First-principles data

CdPb4TeS4 in Immm by DFT (PBEsol) (remark: doubtful: the cell and its end members may not have kept one structure) -> energy of mixing ΔE_mix (reference states: Pb4CdTe5 and Pb4CdS5, both in space group Immm) 29.26 meV per atom